clean Mo(110) + 4.8 F/nm², recoil ejection of Mo from the surface, 0 K, 0.84 nm² cell, Mo kicked outward along the normal, 10 Mo-Mo and 2 Mo-F bonds to the surface, 1.37 Å below the topmost atom; r2SCAN; mean length of the Mo-Mo bonds anchoring it to the surface, before the kick: 2.91 angstrom; mean Mo-F bond length between it and the substrate before the kick: 2.31 angstrom; QTAIM charge of the kicked Mo atom prior to the kick: 0.34 e; average Bader charge on the bonded F neighbours prior to recoil: -0.72 e; average Bader charge on the bonded Mo neighbours prior to recoil: 0.13 e
adsorbate-free MgO(100), band of the symmetric N-C stretch of CH3 bonded to N (one mode per cell) at the reacting site after the step SiMe3(NMe2) → SiMe3* + NMe2*, in-plane cell area of 1.4 nm²; r2SCAN+rVV10 (remark: the product may have lower forms); mean bond length ⟨r⟩ of the stretching bonds: 1.437 angstrom; longitudinal interatomic force constant (Cartesian IFC) of the bond: 19.8 eV/Å²
an O vacancy with added H near the interface of HfO2 on Si(001), 1.1 Å into the amorphous HfO2 from interface 1, the upper (001) face of Si against HfO2; HSE06 (remark: one site in one model; shallow levels aren't counted; includes a wider rearrangement of the stack; its depth differs with its charge); charge state of lowest formation energy with EF at the silicon valence band edge: 1 e; stable charge state at the Si CBM: -1 e
4-layer WS₂ with AbA BcB AbA BaB stacking, stacking listed bottom to top, anions in uppercase; rev-vdW-DF2 (remark: not checked against measurements; this method probably binds layers somewhat too strongly); Eb per interface: 22.61 meV/Å²